{"compound": "α-cristobalite SiO2(101) with 4.9 single silanols per nm²", "system": "reaction O-Zr(C5H5)(OH)2* + H2O → O-Zr(OH)3* + CpH (co-reactant's ligand exchange; following O-H* + ZrCp(NMe2)3 → O-Zr(C5H5)(NMe2)2* + HNMe2 and then O-Zr(C5H5)(NMe2)2* + H2O → O-Zr(C5H5)(NMe2)(OH)* + HNMe2 and then O-Zr(C5H5)(NMe2)(OH)* + H2O → O-Zr(C5H5)(OH)2* + HNMe2; the grafted Zr is bonded to one O of the surface), 1.63 nm² cell", "method": "HSE06-D3(BJ)//r2SCAN+rVV10", "calculated band gap of the thin slab before the reaction step (surface states included) [eV]": 5.79, "ε_HOMO of the starting slab relative to the vacuum level [eV]": -7.05, "vacuum-aligned lowest empty level of the slab before the surface reaction [eV]": -1.26, "calculated thin-slab E_g at the TS including surface states [eV]": 4.98, "calculated thin-slab band gap including surface states after the reaction and removal of any gaseous product [eV]": 7.09, "highest occupied level of the slab relative to the vacuum level after the reaction and removal of any gaseous product [eV]": -8.52}